Simulation summary

| Formula | Space group | Case | Theory | Remark | Result |
|---|---|---|---|---|---|
| CdHgGeSe$_4$ | I$\bar{4}$ | neutral mercury vacancy (V$_{\mathrm{Hg}}$), periodic cell with 35 atoms | HSE06 | - | calculated energy gap between occupied and unoccupied states 1.071 eV; M$_{tot}$ per cell 2 μB; largest atomic spin magnetic moment 0.301 μB |
| Mg$_4$AlSn | P4/mmm | neutral aluminum vacancy (V$_{\mathrm{Al}}$), 24-atom supercell, elemental reference states | PBEsol | - | E$_{form}$ 0.6 eV |
| Au$_2$In | Cmc2$_1$ | - | PET-OMAD-S (machine-learned potential) | - | volume 19 Å3/atom |
| Y3Sc2AlIn2N8 | P2/m | - | PBEsol | doubtful: the cell and its end members may not have kept one structure | E$_{mix}$ (ref. Y$_3$Sc$_3$In$_2$N$_8$ and Y$_3$Al$_3$In$_2$N$_8$, both P2/m) 10.10 meV per atom |
| YSc$_2$Pd$_4$In | R$\bar{3}$m | - | rev-vdW-DF2 | - | D(E) averaged from about 0.4 eV below to about 0.4 eV above E$_F$ 0.606 states/eV per atom |
| CaCu$_3$O$_4$ | Cmmm | - | r²SCAN | doubtful | calculated largest spacing between adjacent energy levels near the Fermi level 0.413 eV; calculated energy gap between occupied and unoccupied states 0.413 eV |
| CoTeI | Pmmn | - | optB88-vdW | - | D(E) averaged from about 0.4 eV below to about 0.4 eV above E$_F$ 0.654 states/eV per atom |
| TaNb$_2$Al | P4/mmm | substitutional molybdenum on the tantalum site (Mo$_{\mathrm{Ta}}$), 1 out of 8 | r²SCAN+rVV10 | - | substitutional energy 0.0 eV |
| K8CaSe9 | P1 | close pair | LDA | doubtful: it includes the strain energy of another functional's geometry | defect–defect interaction energy (negative if attractive) -0.113 eV |
| Ti$_2$Nb$_2$Mo$_2$CoCu | P$\bar{4}$m2 | - | optB88-vdW | doubtful: the smearing may have much effect on the result | net magnetic moment μ 0.0 μB per atom |
| Sn$_3$Ge$_3$Se$_4$Te$_2$ | Cm | substitutional arsenic on the tellurium site (As$_{\mathrm{Te}}$) (next to 4 Ge and 2 Sn), 1 out of 6 | LDA | doubtful | substitutional energy 0.5 eV |
| Sr$_2$TiRuO$_6$ | Fm$\bar{3}$m | - | MS-PBEl | - | D(E) averaged from about 0.4 eV below to about 0.4 eV above E$_F$ 0.226 states/eV per atom; spin polarization around the Fermi energy -87.15 %; largest atomic spin magnetic moment 1.404 μB |
| ordered GeSe$_{0.5}$Te$_{0.5}$ | Pmc2$_1$ | freestanding sheet, number of layers: 2 | GW (G₀W₀@r²SCAN) | doubtful: the cells may differ in a second way, such as a distortion that only some of them made, so their differences needn't come from the stated change | calculated E$_g$ (direct) 0.972 eV |
| Ta$_3$Si$_2$ | P4/mbm | - | PBEsol | - | volume 15 Å3/atom |
| MnFe$_4$Ni$_5$(110) | P4/m | 7.8 Å thin film | PBEsol+DMFT | - | calculated E$_g$ 0.0 eV |
| Mg$_2$Pd$_3$As$_2$ | C2/m | - | MACE-MPA-0 (machine-learned potential) | doubtful: it relaxed to a cell whose proportions differ from the given one's by over 8% | E$_{form}$ -0.6 eV atom⁻¹ |